Calculated properties

## the gas-phase insertion SnCl2 + SiCl2 → Sn(SiCl3)Cl
ωB97X-D3(BJ) results
r(Sn···Cl) in the product (cleaved bond): 3.87 Å
Mayer bond order of the broken Sn-Cl bond in the product: 0.04
d(Sn–Si) of the new bond in the product: 2.61 Å
Mayer bond order of the new Sn-Si bond in the product: 0.89
d(Si–Cl) of the new bond in the product: 2.05 Å
Mayer bond order of the new Si-Cl bond in the product: 1.17

## zircon (ZrSiO4), Cd dopant on a Si site
r2SCAN with HSE06 band edges results
remark: a further charge may be stable
highest thermodynamically stable charge state: 2 e
q_min (lowest stable charge state): -2 e

## α-Bi2Te3, N dopant on a Te site, 6c site with 3 Bi and 2 Te contacts averaging 3.36 Å, at the point in the growth window where the defect forms most readily, element-referenced μ(N) = -1.03 eV and μ(Te) = -0.45 eV
r2SCAN+rVV10 with HSE06 band edges + a hydrogenic model with r2SCAN's band mass results
remark: not checked against measurements
E_form at the VBM (q = 0): 3.67 eV

## N vacancy near the Si3N4/polar-GaN interfaces, 6.0 Å inside GaN from its N-polar (000-1) interface with Si3N4 (interface 2), bonded to 4 Ga
hybrid DFT (HSE06) results
remark: one site in one model; this method missed its lab check
isotropic part of the 69Ga hyperfine tensor at the atom with the largest spin, charge state 0: 1033.0 MHz

## amorphous In2O3, O atom (bonded to 3 In at 2.05 to 2.21 Å), defect-free, quenched sample 7
HSE06 on r2SCAN geometries results
remark: such values missed their lab check; a learned potential made the glass
¹⁷O C_Q: -5.48 MHz

## low-density amorphous InGaZnO4 (5.53 g/cm³), O atom (neighbours Ga at 1.93 Å (which has 4 O), Zn at 2.01 Å (4 O), Zn at 2.08 Å (4 O), In at 2.18 Å (5 O); 2.56 Å from the defect) at an O vacancy holding two H (charge 0; as two H on metals; the missing O was bonded to 3 In and 1 Ga; nearest metals Ga at 1.9 Å, In at 2.3 Å, In at 2.4 Å, In at 2.8 Å and Zn at 3.3 Å)
LAK ΔSCF on r2SCAN geometries results
remark: not checked against measurements; a learned potential made the glass; includes a lasting rearrangement of the glass
E_B(O 1s) − ⟨E_B(O 1s, defect-free film)⟩: -0.37 eV

## OH-terminated α-cristobalite SiO2(101) with 4.9 single Si-OH groups per nm², band of the O-H stretch of weakly hydrogen-bonded OH bonded to Si (the lower in wavenumber of 2 such; one mode per cell) at the reacting site after the step O-SiMe3* + ZnEt2 → O-ZnEt* + SiMe3Et (earlier: SiMe3(NMe2) binds at O-H and loses NMe2 as HNMe2), in-plane cell area of 1.6 nm²
DFT (PBEsol) results
remark: the product may have lower forms
average length of the bonds undergoing the stretching vibration: 0.984 Å

## gaseous HfCp2F, name: bis(cyclopentadienyl)fluorohafnium
G0W0@ωB97X-D3(BJ)//ωB97X-D3(BJ) results
remark: not checked against measurements
binding energy of occupied level 13 counted down from the HOMO, degenerate levels counted once: 14.1 eV
binding energy of occupied level 14 counted down from the HOMO, degenerate levels counted once: 17.6 eV
binding energy of occupied level 15 counted down from the HOMO, degenerate levels counted once: 18.1 eV
binding energy of occupied level 16 counted down from the HOMO, degenerate levels counted once: 22.6 eV
binding energy of occupied level 17 counted down from the HOMO, degenerate levels counted once: 27.0 eV
binding energy of occupied level 18 counted down from the HOMO, degenerate levels counted once: 33.5 eV

## gas-phase silylation Co(EtCp)2 + SiH4 → Co(EtCp)(SiH3) + EtCpH, EtCpH: 1-ethylcyclopentadiene
ωB97X-D3(BJ) results
entropy change of the reaction at 298 K and 1 bar: 82.8 J/(mol K)
ΔZPVE from reactants to products: 4.8 kJ mol⁻¹

## tetragonal IrO2 (P42/mnm), tantalum impurity atoms dissolved, element-rich limits at μ_i = μ_i(pure element) or where a vacancy formation energy reaches zero, other compounds neglected
optB86b-vdW on r2SCAN geometries results
remark: not checked against measurements; this route is in doubt
Ir-rich equilibrium activation enthalpy of interstitial diffusion, with its most stable site as the zero of energy: 6.94 eV
O-rich equilibrium activation enthalpy of interstitial diffusion, with its most stable site as the zero of energy: 9.78 eV

## (001)-oriented polar orthorhombic Hf0.5Zr0.5O2 film (space group Pca2_1) between two short-circuited RuAl(110) electrodes, 8 cation planes thick, ordered alloy, CsCl-type RuAl strained to fit the film, abrupt single-domain model, polarization counted from cubic fluorite, with 1/2 F added for each outermost cation at its top interface, polarized away from the top interface, at the interface that the polarization points toward
r2SCAN+rVV10 results
remark: not checked against measurements; the film reconstructed here
Zr(film)–Al(electrode) contacts per unit interface area: 6.3 per nm²
min. contact length (film Zr to electrode Al): 2.80 Å
mean contact distance d(Zr_film–Al_electrode): 3.05 Å
Hf(film)–Al(electrode) contacts per unit interface area: 6.3 per nm²
min. contact length (film Hf to electrode Al): 2.83 Å
mean contact distance d(Hf_film–Al_electrode): 3.19 Å

## gas-phase ion-pair formation e⁻ + Ti(vinyl)(NMe2)3 → Ti(vinyl)(NMe2)2⁺ + NMe2⁻ + e⁻
r2SCAN-D4//ωB97X-D3(BJ) results
remark: not checked against measurements
thermochemical onset at 0 K: 8.54 eV

## tetragonal TaP (I41md), substrate-free layer, 0.57 nm thick, parallel to the (001) plane, asymmetric slab of 4 atomic layers, ordered O adlayer (9 atoms/nm²) on the Ta-terminated top surface, 300 K, transport along the higher-conductivity in-plane <100> direction
RPBE on rescaled r2SCAN geometries results
remark: not checked against measurements; for the clean film: functionals differ widely on its moments
ballistic conductance normalised by that of the bare film for the same transport direction: 0.814

## fluorinated monoclinic HfO2(001) with a bridging F coverage of 7.6 per nm², in which 3.8 O per nm² have been replaced by 2 F each, surface area of 1.05 nm² per cell
HSE06//r2SCAN+rVV10 results
remark: the starting surface has a lower form
surface-modification-induced change in vacuum level relative to the electrostatic potential at the slab center: 1.39 eV

## non-crystalline In-Zn oxide of metal composition In:Zn = 1:3, O atom (bonded to 1 In and 3 Zn; 2.49 Å from the defect) at an O vacancy with one H 3.0 Å away (charge -1; as H on metal; the missing O was bonded to 1 In and 3 Zn; the metals nearest to the vacant site are Zn at 1.4 Å, Zn at 1.5 Å, In at 2.1 Å, Zn at 2.5 Å and Zn at 3.2 Å)
LAK on r2SCAN geometries results
remark: such values missed their lab check; a learned potential made the glass; it may ionize in a larger cell; metals trap two of the electrons, and in HSE06 such forms are almost never as stable as charge +1; the sign means little, as η is near 1
¹⁷O C_Q: 1.17 MHz

## GaP, Cr dopant on a Ga site, charge 0, spin 3/2, about C3v symmetry, nucleus: P with 4 Ga at 2.36 to 2.37 Å, 5.93 Å from the atom with the most spin, mean of 6 alike
hybrid DFT (HSE06) results
net unpaired spin inside the atomic Voronoi polyhedron: -0.012 electrons
s contribution to the site's PAW-sphere spin magnetisation: -0.001 electrons
spin-up minus spin-down p occupation in the atom's PAW sphere: -0.008 electrons

## ZnSe (F-43m) with As on 3.12% of the Se sites (6.9×10²⁰ cm⁻³), periodic array of neutral dopants, at the undoped r2SCAN lattice, no spin-orbit coupling
TASK on r2SCAN geometries results
remark: not checked against measurements
E_VBM − E_F (pristine host, rigid bands, equal hole concentration): 0.145 eV
electronic density of states at E_F from the undoped band structure, held rigid with the same number of valence band holes: 7.2e+21 per eV per cm³

## pristine Ir(111), ordered monolayer of the amine C18H39N (R-NH2 → RNH2*, R = octadecyl), 5.24 × 10¹⁴ molecules/cm², 1 per cell
rev-vdW-DF2 results
count of tail torsion angles in the gauche state: 0 per cell
average number of molecule–surface bonds: 1 per molecule
N_ads–Ir_surf bond distance: 2.19 Å

## polar Pca2₁ phase of Hf0.5Zr0.5O2 with 6.25 cat.% Lu and compensating vacancies on 1.56% of O sites, (111) film, -2% biaxial strain, Hf15Zr15Lu2O63 SQS cell, homogeneous polarization switching via the tetragonal phase
r2SCAN+rVV10 results
remark: this method missed its lab check; real films switch at far lower fields
ideal coercive field from the steepest point of the switching energy profile, forward: 9.0 MV/cm
intrinsic E_c from the steepest slope of the path (backward): 8.7 MV/cm

## amorphous In-Ga-Zn oxide (In:Ga:Zn = 1:2:1), O atom (bonded to 1 In, 2 Ga and 1 Zn; 2.86 Å from the defect) at an O vacancy holding two H (charge 0; as two H on metals; the missing O was bonded to 1 In, 1 Ga and 1 Zn; nearest metals Zn at 1.8 Å, Ga at 2.1 Å, In at 2.6 Å, Ga at 3.1 Å and Ga at 3.2 Å)
DFT (r2SCAN) results
remark: such values missed their lab check; a learned potential made the glass
¹⁷O C_Q: 2.63 MHz
EFG asymmetry parameter η: 0.67

## fluorinated α-Al2O3(0001), with 15.3 F per nm², reaction Al* + 3 F* + 2 CF3COOH(g) → Al vacancy + AlF(CF3COO)2(g) + 2 HF(g) at a top Al atom (originally bonded to 3 O and 3 F), 1.37 nm² cell
rev-vdW-DF2//r2SCAN+rVV10 results
remark: r2SCAN+rVV10 missed its lab check on which materials etch
overall energy of reaction per atom etched: 4.05 eV

## cubic CdTe (F-43m), Te-site S at the 30° Cd-core Shockley partial, Burgers vector 1/6⟨112⟩, line along ⟨110⟩, glide plane (111), core structure: glide set, unreconstructed, one defect per 18.5 Å of line
DFT (r2SCAN) results
nearest-neighbor distance of S in bulk, q = 0: 2.60 Å
Lowdin charge of S, bulk defect in charge state 0: -1.10 e
bulk defect relaxation volume (q = 0): -22.9 Å³

## non-crystalline Ga-Zn oxide of metal composition Ga:Zn = 1:2, O atom (neighbours Ga at 1.89 Å (which has 4 O), Zn at 2.00 Å (4 O), Zn at 2.04 Å (3 O), Zn at 2.11 Å (5 O); 2.8 Å from the defect) at an O vacancy (charge +2; the missing O was bonded to 1 Ga and 3 Zn; nearest metals Zn at 2.1 Å, Zn at 2.3 Å, Zn at 2.5 Å, Ga at 3.1 Å and Zn at 3.3 Å), broadened by 1 eV, energy scale aligned to the experimental peak of ZnO
r2SCAN with half a core hole results
remark: such values missed their lab check; a learned potential made the glass; includes a lasting rearrangement of the glass
O K-edge onset energy (σ = 0.25 Mb): 531.91 eV
O K-edge XAS intensity-weighted average energy (IWAE, 528–548 eV): 538.85 eV
O K-edge XAS peak position (1st of 3 peaks): 536.1 eV
E_peak (O K-edge XAS, 2nd of 3 peaks): 538.1 eV
energy position of peak 3 of 3 in the O K-edge absorption spectrum: 542.0 eV

## the reaction Cu(CH3CH(CH3)NC(CH3)NC(CH3)CH3)* → Cu* + CH3CH(CH3)NC(CH3)NC(CH3)CH3* on Al/Cu-terminated θ-CuAl2(101)
RPBE//rev-vdW-DF2 results
remark: this method puts whole depositions too far uphill
Δ_rE for separately adsorbed species: -0.12 eV